1. dissociative attachment process e + IrI3 → I + IrI2⁻ in the gas phase: CCSD(T)//ωB97X-D3(BJ) (remark: not checked against measurements; includes a large, rough spin-orbit shift; a ground state's spin is unsure) thermochemical onset at 0 K -1.84 eV
2. gas-phase dissociative electron attachment e⁻ + GeH3Et → GeH2Et⁻ + H: r2SCAN-D4//ωB97X-D3(BJ) (remark: not checked against measurements) thermochemical onset at 0 K 2.07 eV
3. gas-phase dissociative ionization e⁻ + HfCp2(OMe) → HfCp2 + OCH3⁺ (rearranged) + 2 e⁻: PBE0-D3(BJ)//ωB97X-D3(BJ) (remark: not checked against measurements; a ground state's spin is unsure) thermochemical onset at 0 K 12.19 eV
4. dissociative electron ionisation of an isolated SnH(OH)2 molecule into Sn(OH)2⁺, atomic hydrogen and 2 outgoing electrons: CCSD(T)//ωB97X-D3(BJ) (remark: not checked against measurements) thermochemical onset at 0 K 10.43 eV
5. gas-phase dissociative electron attachment e⁻ + GeH3(NEtMe) → GeH2(NEtMe) + H⁻: r2SCAN-D4//ωB97X-D3(BJ) (remark: not checked against measurements) thermochemical onset at 0 K 2.49 eV
6. gas-phase dissociative ionization e⁻ + HfCp(NMe2)2 → Hf(NMe2)2⁺ + Cp + 2 e⁻: B2GP-PLYP-D3(BJ)//ωB97X-D3(BJ) (remark: not checked against measurements) thermochemical onset at 0 K 10.03 eV
7. gas-phase dissociative ionization e⁻ + CF3CH=CF2 → CF2=CH⁺ + CF3 + 2 e⁻, parent molecule: 1,1,3,3,3-pentafluoropropene: ωB97M-V//ωB97X-D3(BJ) (remark: a ground state's spin is unsure) thermochemical onset at 0 K 14.95 eV
8. the gas-phase dissociative electron attachment e⁻ + 2-C4F8 → CF3CFCFCF2⁻ + F, parent molecule: (E)-octafluoro-2-butene: PBE0-D3(BJ)//ωB97X-D3(BJ) (remark: not checked against measurements) thermochemical onset at 0 K 2.72 eV